DFT results

| Formula | Case | Theory | Mean distance between bonded tantalum and nitrogen atoms [Å] | Shortest intermolecular hydrogen–hydrogen contact distance [Å] | Minimum intermolecular C–H distance [Å] | Shortest intermolecular carbon–carbon contact distance [Å] |
|---|---|---|---|---|---|---|
| solid Ta(C5H15N2Si)2(NHtBu)(NtBu) (C5H15N2Si has SMILES CN(C)[N-][Si](C)(C)C) | molecular crystal, space group P21/c, 4 formula units per primitive cell, hypothetical packing copied from the Nb analogue, an ordered model of a disordered crystal | rev-vdW-DF2 | 2.102 | 2.13 | 2.80 | 3.48 |